Calculated properties

* Ba₃Ag₃AuIn₂ (space group Cm), (100) biaxial strain, ε = +0.5%: r2SCAN meta-GGA a-axis lattice constant 12.15 Å, b 5.008 Å, unit cell dimension c 9.635 Å, volumetric mass density 7.049 g/cm3, nearest-neighbor distance averaged over all atoms 3.049 Å, shortest Ag–neighbor distance in the first coordination shell 2.831 Å